Calculated properties

We ran r²SCAN on CuPd (Pm-3m) (in tension along [100], other stresses relaxed) (remark: past the first instability in r2SCAN) and found that its lowest normal-mode frequency of a small supercell at tensile strain ε = 3.1% (centre-of-mass translations omitted, negative for an unstable mode) is -0.36 THz, its lowest normal-mode frequency of a small supercell at tensile strain ε = 3.8% (centre-of-mass translations omitted, negative for an unstable mode) is -0.70 THz, its lowest normal-mode frequency of a small supercell at tensile strain ε = 4.4% (centre-of-mass translations omitted, negative for an unstable mode) is -0.90 THz and its lowest normal-mode frequency of a small supercell at tensile strain ε = 5.6% (centre-of-mass translations omitted, negative for an unstable mode) is -1.15 THz.